{"compound": "Mo2TiSe6", "space_group": "C2/m", "system": "on the lattice of Zr2TiSe6", "method": "r²SCAN+rVV10", "remark": "without LO-TO splitting", "highest zone-center phonon frequency [cm⁻¹]": 308}
{"compound": "VMo", "space_group": "Cmm2", "method": "LDA", "density of states within about 0.2 eV of the Fermi level [states/eV per atom]": 0.841}
{"compound": "Ge3Si", "space_group": "Pmma", "system": "+1.5% biaxial strain in the (010) plane", "method": "rSCAN", "volume [Å³ per atom]": 23}
{"compound": "ZnGeP2", "space_group": "I-42d", "system": "on the lattice of ZnGeAs2", "method": "HSE", "mean distance to the nearest neighbour [Å]": 2.436, "mean distance from the P site to its 4 nearest neighbours [Å]": 2.456}
{"compound": "Sn3CdO4", "space_group": "Amm2", "method": "LDA", "volume [Å³ per atom]": 16}
{"compound": "Sb2S3", "space_group": "P-1", "method": "rVV10", "calculated band gap [eV]": 1.5, "measured": "Sb2S3 (antimonite, Pnma): band gap 1.7 eV"}
{"compound": "Zn3MoO6", "space_group": "R3", "system": "+1% biaxial strain in the (0001) plane", "method": "GGA-PBEsol", "energy relative to the unstrained cell [meV/atom]": 1.765, "mean in-plane stress, positive in tension [GPa]": 2.563}
{"compound": "Ge2MnSe4", "space_group": "R-3m", "system": "at 1 GPa", "method": "SOGGA", "net magnetic moment [μB per atom]": 0.5}
{"compound": "CaOsRuO6", "space_group": "P312", "system": "on the lattice of SrOsRuO6", "method": "LAK", "net magnetic moment [μB per atom]": 0.0}
{"compound": "BaSiTe3", "space_group": "P-1", "method": "MS-PBEl", "calculated band gap [eV]": 1.4}
{"compound": "Ag2MnSiS3Se", "space_group": "Cm", "method": "HSE", "mean distance from the Mn site to its 4 nearest neighbours [Å]": 2.502}
{"compound": "CaMn2P2", "space_group": "P-3m1", "system": "-1.5% uniaxial strain along [0001]", "method": "GGA-PBEsol", "net magnetic moment [μB per atom]": 0.7}
{"compound": "Cu3Cd", "space_group": "Pm-3m", "method": "optB88-vdW", "volume [Å³ per atom]": 14}
{"compound": "PdSn2", "space_group": "I4/mcm", "method": "PET-OMAD-S (machine-learned potential)", "lowest optical phonon at the zone centre (negative if imaginary) [cm⁻¹]": 54.93}
{"compound": "Na2Bi2O2SSe", "space_group": "P4mm", "system": "-1.5% uniaxial strain along [001]", "method": "DD-RSH-CAM", "calculated smallest direct gap [eV]": 2.304}
{"compound": "Sr2CaPbS4", "space_group": "P2/m", "method": "r²SCAN", "lattice constant a [Å]": 7.266, "lattice constant b [Å]": 4.205, "lattice constant c [Å]": 7.311, "density [g/cm³]": 4.341, "mean distance to the nearest neighbour [Å]": 2.947, "β of the conventional cell [°]": 109.4}